First-principles data

RPBE gives diffusion of the interstitial N along the coherent interface of C54 TiSi2(001) with O-terminated α-quartz SiO2(0001) (0.1° twist, 1:1 matching of 2D unit cells, -2.9% and -3.4% strain on the SiO₂ side, axes a, b, c in order of increasing length) (remark: the same calculation in r2SCAN missed its lab check; an idealized interface) a migration energy barrier in the [110] direction of 2.16 eV, a migration barrier in the plane, perpendicular to [110] of 1.97 eV, a lowest-direction migration energy relative to bulk of 1.14 eV and a migration barrier in the easiest direction minus the bulk's, plus the segregation energy of -1.11 eV.

G0W0 from r2SCAN + r2SCAN relaxation energies predicts that a bismuth atom occupying an aluminum lattice site in YAG (yttrium aluminium garnet) (space group Ia-3d) (Wyckoff 16a site, 6-fold coordinated by O, mean neighbour distance 1.92 Å) (remark: spin-orbit coupling matters here, and is left out; a charge may not be stable; the host's gap may be too narrow; not converged with the cell's size; not checked against measurements) has an ε(2+/+) − E_v of 2.77 eV and an ε(+/0) − E_v of 2.75 eV.

ωB97M-V//r2SCAN+rVV10 predicts that the reaction O-H* + SiH3(NiPr2) → O-SiH3* + HNiPr2 (first ligand exchange) on amorphous SiO2 with 4.1 OH per nm² (1.45 nm² cell) (remark: r2SCAN+rVV10 missed its lab check on barriers; one patch of a glass that a learned potential made; the reference surface relaxed to a lower form) has a kinetic barrier, largest minimum-to-TS energy rise of 0.17 eV and a reverse activation energy, taken as the largest rise from a minimum to a saddle point of 0.36 eV.

r2SCAN+rVV10 predicts that the band of the symmetric C-H stretch of CH3 bonded to N (2 modes per cell) at the reacting site after the step SiMe3(NMe2) → SiMe3* + NMe2* on adsorbate-free β-Ga₂O₃(010) surface (simulation cell of 1.4 nm²) (remark: not checked against measurements; the product may have lower forms) has a surface-normal component of the infrared intensity per cell of 50 km/mol.

DFT-r2SCAN gives a Ga atom (neighbours O at 1.82, 1.82, 1.84 and 1.93 Å; nearest metal Ga at 3.27 Å; 2.44 Å from the defect) at interstitial H (charge +1; as a hydroxyl; nearest metals Ga at 2.4 Å, Ga at 2.7 Å, Ga at 2.7 Å, Ga at 3.4 Å and In at 3.5 Å) in a-InGaZnO (In:Ga:Zn = 2:3:1) (remark: not checked against measurements; a learned potential made the glass; without the cell's charged background, about 0.2 eV higher per unit of positive charge; with the core hole its sign may differ) an initial-state chemical shift of the Ga 1s binding energy from its mean in the defect-free film of 0.16 eV and an initial-state Ga 1s core-level binding energy shift relative to the same atom in the defect-free structure of 0.38 eV.

r2SCAN+rVV10//rev-vdW-DF2 gives CH₃C(O)CHCCH₂ on the Si-terminated PtSi(011) surface (axes b < a < c) with a precoverage of 15.8 Si per nm² (A = 1.58 nm²) (remark: the same calculation in rev-vdW-DF2 missed its lab check on clean surfaces; the surface itself rearranges; the search may have missed a lower arrangement of the layer) a binding energy to the surface (negative if bound) of -3.40 eV and a shift in adsorption energy vs. the clean surface (positive if weaker) of 0.38 eV.

optB88-vdW on rev-vdW-DF2 geometries predicts that an ordered monolayer of the alkene C20H40 (C-H* + R-CH=CH2 → C-CH2CH2R*, R = octadecyl) on H-terminated diamond(111), with one H on each top C atom (5.21 molecules per square nanometre, with 2 in the computational cell) (remark: this kind of calculation missed its lab check; such changes were mostly too negative) has a ΔWF upon coating (vacuum-level offset, band bending not included) of -0.44 eV.

DD-PBE0 on HSE06 geometries gives tungsten at the hafnium position (W_Hf) in HfZrO₄ (HZO) (space group Pc) (polar orthorhombic phase, Hf and Zr in alternate (001) planes, charge 0, spin 1, about C1 symmetry, nucleus: O with 1 W at 2.08 Å, 2 Zr at 2.14 to 2.26 Å and 1 Hf at 2.26 Å, 2.08 Å from the atom with the most spin) a ¹⁷O isotropic hyperfine coupling constant of 0.87 MHz, an anisotropic ¹⁷O hyperfine coupling constant b (A∥ = a + 2b) of 2.58 MHz, a ¹⁷O quadrupolar coupling constant C_Q of -2.63 MHz and a spin density integrated over the atom's Voronoi cell of 0.060 electrons.

PBE0-D3(BJ)//ωB97X-D3(BJ) predicts that the gas-phase dissociative electron attachment e⁻ + Se(NH2)(NHtBu) → Se(NH2)⁻ + NHtBu (remark: not checked against measurements) has a 0 K thermochemical limit for the reaction of 0.85 eV.

harmonic transition-state theory on r2SCAN+rVV10//rev-vdW-DF2 predicts that the reaction Hf(MeCp)2(NH2)* → Hf(MeCp)(NH2)* + (MeCp)* on Hf/N-terminated HfN(100) (remark: the same calculation in rev-vdW-DF2 missed its lab check on barriers; only an estimate, as no saddle converged) has a log10 k_fwd (s⁻¹) at 200 °C of 12.3, a log10 k_fwd (s⁻¹) at 300 °C of 12.5, a log10 k_fwd (s⁻¹) at 400 °C of 12.7 and a log10 of the reverse rate constant in s⁻¹ at 300 °C, per site at unit coverages of 4.8.

binary-encounter-Bethe (BEB) theory on G0W0 levels//ωB97X-D3(BJ) predicts that gaseous SnH2F (name: fluorodihydridotin) (remark: not checked against measurements) has a total ionization cross section at an incident electron energy of 70 eV of 5.79 Å², a total ionization cross section at an incident electron energy of 100 eV of 5.63 Å², a total ionization cross section at an incident electron energy of 200 eV of 4.51 Å², a total ionization cross section at an incident electron energy of 500 eV of 2.68 Å² and a total ionization cross section at an incident electron energy of 1000 eV of 1.63 Å².

r2SCAN ΔSCF on r2SCAN+rVV10 geometries predicts that a C atom (bonded to 3 H and Al) of intact adsorbed AlMe2Cl on (0001)-oriented AlN with three-quarters of a monolayer of fluorine atoms, referenced to the topmost aluminum layer (adsorption density 1.00 nm⁻²) (remark: its lab check passed, but had no case like this; the slab has an unscreened polarization field; the slab's own field lowers the top's lines by roughly 0.55 eV against the substrate's; at best metastable, as a reacted form is lower; a bond of the surface opens) has a C 1s binding energy (referenced to the vacuum level of the adsorbate-free surface, calibrated to one measured line) of 289.55 eV.

r2SCAN+rVV10 gives the reaction N-H* + Mn(iPr-amd)2 → N-Mn(iPr-amd)* + HiPr-amd (first ligand exchange; iPr-amd = N,N'-diisopropylacetamidinato) on β-Si₃N₄(0001) surface with 6.0 NH₂/nm² and 6.0 NH/nm² (surface supercell of 1.50 nm²) a difference in zero-point energy between the transition state and the adsorbed state of -0.13 eV, a ΔE_ZPE of the TS with respect to the separated reactants of -0.12 eV, a ZPE shift of the initial-state adsorption energy (before reaction) of 0.01 eV and a change in zero-point energy from the separated reactants to the separated products of 0.02 eV.

RPBE//rev-vdW-DF2 predicts that (CH₃)₃CNH₂(a) → CH₃C(CH₂)(CH₃)NH₂(a) + H(a) on the Ru(0001) surface with a preadsorbed chlorine density of 5.9 atoms/nm² (A = 1.02 nm²) has a reaction barrier measured from the adsorbed reactant of 1.29 eV and a difference in gas-referenced transition-state energy between the covered and clean surfaces (covered − clean) of 0.75 eV.

RPBE gives the hydrogen interstitial (Hᵢ) in TiSi₂ (titanium disilicide) (space group Cmcm) (remark: not checked against measurements) a relative formation energy of H (most stable site = 0) under extreme Si-rich conditions, at which a native defect forms at no energy cost of 0.37 eV.

DFT-r2SCAN gives an O atom (bonded to 1 In and 2 Ga; 2.67 Å from the defect) at interstitial H (charge +1; as a hydroxyl; nearest metals Ga at 2.2 Å, Ga at 2.5 Å, In at 2.6 Å, Ga at 2.8 Å and Ga at 3.0 Å) in amorphous indium-gallium oxide (1:5 In:Ga) (remark: not checked against measurements; a learned potential made the glass; without the cell's charged background, about 0.2 eV higher per unit of positive charge; with the core hole its sign may differ) an initial-state chemical shift of the O 1s binding energy from its mean in the defect-free film of 0.06 eV and an initial-state O 1s core-level binding energy shift relative to the same atom in the defect-free structure of 0.09 eV.